Computed values

Calculations on rhombohedral Ba5Bi6O18 (#148) with DFT-r2SCAN yield a net moment of 0.00 μB/atom.
With rev-vdW-DF2, we obtain for InSbSe (Pnma) a net moment of 0.00 μB/atom.
With DFT-r2SCAN, we obtain for monoclinic CrMn5Al2Si10 (#3) a net moment of 0.00 μB/atom.
Calculations on rhombohedral Dy6WO12 (#148) with DFT-r2SCAN (remark: 4f moments left out) yield a net moment of 0.00 μB/atom.
Calculations on (SF3)(BF4) (Pnma) with DFT-r2SCAN yield a net moment of 0.00 μB/atom.
Calculations on orthorhombic TcRu (#51) with DFT-r2SCAN yield a net moment of 0.00 μB/atom.
With DFT-r2SCAN, we obtain for orthorhombic Sc4SeS3 (#65) a net moment of 0.00 μB/atom.
With DFT-HSE06, we obtain for monoclinic Zn3(PO4)2 (trizinc bis(orthophosphate)) (#5) a net moment of 0.00 μB/atom.
With DFT-r2SCAN, we obtain for rhombohedral Sc2GaS4 (#166) a net moment of 0.00 μB/atom.
With DFT-PBEsol, we obtain for Fe4Co3IrAl5Si3 (R3m) a net moment of 0.00 μB/atom.
With DFT-r2SCAN, we obtain for orthorhombic Ta2NbN5 (#63) a net moment of 0.00 μB/atom.
With DFT-r2SCAN, we obtain for pyrite-type GeN2 a net moment of 0.00 μB/atom.